Simulation summary

GGA-PBE predicts that iron distannide (Fmmm) (uniaxially strained by -2% along [001]) has an a-axis lattice constant of 5.224 Å, a lattice parameter b of 9.309 Å, a lattice constant c of 9.328 Å, a calculated density of 8.588 g/cc, an avg. NN distance rNN of 2.734 Å and a shortest Sn–neighbor distance in the first coordination shell of 2.793 Å.